Computed values

HSE06@PBE gives CdMgGa4O8 (space group F-43m) (+1% biaxial strain in the (001) plane) a calculated band-gap energy of 3.78 eV.
MACE-MPA-0 (machine-learned potential) gives ordered Sn0.25Si0.25Ge0.5O2 (space group #15) a G_H of 127.9 GPa, a polycrystalline Young's modulus (Hill) of 319.7 GPa, a maximum zone-centre vibrational frequency of the computational cell of 800.7 1/cm, an E − E(P-1 ordering) of 0.247 meV atom⁻¹, a ν_H of 0.250 and a longitudinal wave speed c_L in a polycrystal of 8.096 km s⁻¹.
PBE+U gives rutile MnF2 (space group #136) (remark: not the ground state) a magnetization M of 1.67 μ_B/atom.
PET-OMAD-S (machine-learned potential) gives Sn2Ge5Si5 (space group #1) (+2.25% shear, axes [010] and [001]) a strain energy E_s of 0.909 meV atom⁻¹ and a shear stress component of 0.555 GPa.
HSE06@PBE predicts that Mg3ZnO4 (space group Pm-3m) (+1.2% shear strain between [001] and [110]) has a calculated smallest valence-to-conduction band gap at the same k-point of 4.829 eV.
PBE+U predicts that Cs2MgNiF6 (space group P4/mmm) has a magnetization M of 0.00 μ_B/atom.
PBE+U gives SrPbTi2O6 (space group Imm2) (+3% uniaxial strain along [001]) an orientationally averaged effective hole mass (harmonic average) of 1.158 m₀.
PBE gives Ti2AlC MAX phase (space group P63/mmc) a mean atomic volume of 14.0 Å3/atom.